According to DFT-PBEsol, Y2SiMoO8 (space group I-4, #82) has an electron effective mass of 2.46 m_e.
According to TASK, Fr4Na4Te3Se (space group I4mm, #107) has an electron effective mass of 0.27 m_e.
According to TM, Ga5Al3Sb7As (space group Pm, #6) (remark: doubtful) has an electron effective mass of 0.06 m_e.
At the DFT-r2SCAN level, CdMg3Se3Te (space group R3m, #160) shows an electron effective mass of 0.20 m_e.